DFT results

According to r2SCAN+SOC, AgBPdPt (11-20) (space group R3m) (film thickness 7.7 Å) has a N(E) within ~0.2 eV of EF of 0.296 states/eV per atom.
According to HSE, MgMnZn6 (space group Amm2) has a N(E) within ~0.2 eV of EF of 0.260 states/eV per atom, a spin polarization P close to the Fermi level of -19.65 % and a largest local magnetic moment (spin contribution) of 3.971 Bohr magnetons.
According to r²SCAN, Al3Cu2Ni2 (11-20) (space group R3m) (film thickness 6.7 Å) has a N(E) within ~0.2 eV of EF of 0.640 states/eV per atom.
At the HSE12 level, Sc3Te4 (110) (space group C2/m) (film thickness 3.9 Å) shows a N(E) within ~0.2 eV of EF of 0.553 states/eV per atom.
According to r²SCAN, Hf3In3Pd2 (10-10) (space group P-62m) (film thickness 6.4 Å) has a N(E) within ~0.2 eV of EF of 0.810 states/eV per atom.
At the HSE level, RhS2Te (11-20) (space group R-3m) (film thickness 7.1 Å) shows a N(E) within ~0.2 eV of EF of 0.214 states/eV per atom.
At the LDA level, Mo4Ti (0001) (space group R-3m) (film thickness 4.5 Å) shows a N(E) within ~0.2 eV of EF of 1.377 states/eV per atom.
According to MVS, C3Hf2Nb (001) (space group I4/mmm) (film thickness 13.6 Å) has a N(E) within ~0.2 eV of EF of 0.186 states/eV per atom.
According to vdW-DF-cx, GaNi5Se2 (space group I4/mmm) has a N(E) within ~0.2 eV of EF of 0.553 states/eV per atom.
According to r²SCAN, Cr5MnRh6 (010) (space group Cmmm) (film thickness 16.9 Å) (remark: not the ground state) has a N(E) within ~0.2 eV of EF of 1.041 states/eV per atom, a spin polarization P close to the Fermi level of 28.97 % and a largest local magnetic moment (spin contribution) of 3.679 Bohr magnetons.
According to GGA-PBEsol, Au2Bi3 (0001) (space group P63/mmc) (film thickness 13.3 Å) (remark: doubtful) has a N(E) within ~0.2 eV of EF of 0.709 states/eV per atom.
According to r²SCAN, ZrCuGa (space group F-43m) has a N(E) within ~0.2 eV of EF of 0.070 states/eV per atom.